DFT results

crystal  symmetry  case  functional  mean atomic volume [Å³ per atom]
In3GaAs4  P-4m2  +1.5% biaxial strain in the (110) plane  BEEF-vdW  29.1